Simulation summary

When ZnS (F-43m) is measured, the thermal conductivity is 0.27 W/(cm K) (cubic, 300 K) and the thermal conductivity is 26.6 W/(m K) (sphalerite). DFT-r2SCAN predicts that zinc-blende ZnS in F-43m has a κL along a at 300 K (BTE, r2SCAN) of 36.06 W m⁻¹ K⁻¹, a b-axis κl at T = 300 K obtained by solving the BTE with the r²SCAN functional of 36.06 W m⁻¹ K⁻¹, a r2SCAN BTE lattice thermal conductivity along c at 300 K of 36.06 W m⁻¹ K⁻¹, a phonon mean free path at which the normalized cumulative κL reaches 0.5 (BTE with r2SCAN, T = 300 K) of 289.8 nm, an isotopically pure average lattice thermal conductivity at 300 K (r2SCAN, BTE) of 40.66 W m⁻¹ K⁻¹ and a Γ_4ph/Γ_total of heat-carrying phonons (r2SCAN, 300 K) of 18.5 %.
r2SCAN, from the Fermi surface gives Ca5Hg3 in No. 140 an average unscreened plasma frequency of 2.84 eV.
DFT-r2SCAN gives Pm5Ag3 in No. 123 a modulus of rigidity (G) of 26 GPa and a Young's modulus of 66 GPa.
Experimentally, AlSb (zincblende, F-43m) has a work function of 4.86 eV. r2SCAN+rVV10 gives the (20-23) surface plane of AlSb in No. 194 a WF of 4.78 eV.
ensemble Monte Carlo (on r2SCAN's valleys corrected by HSE06) gives Li2HfN2 in P-3m1 an electron drift mobility in the field direction from Monte Carlo simulation of 68 cm² V⁻¹ s⁻¹, an average energy per electron in an electric field of 100 kV/cm of 0.045 eV, an electron v_avg from x = 0 to 50 nm under an applied field of 100 kV/cm of 0.49 10⁷ cm/s and a v_drift (electrons, F = 100 kV/cm) of 0.51 10⁷ cm/s.
r2SCAN+U gives Cs3CoBr5 in I4/mcm a theoretical density of 3.98 g/cm3 and an energy above the convex hull of competing phases of -5 meV atom⁻¹.
DFT-r2SCAN gives UZr5C6 in No. 12 an E_f of -0.90 eV per atom.
DFT-r2SCAN gives the (100) surface plane of CaPd4P2 in No. 136 an E_surf of 1.20 J/m².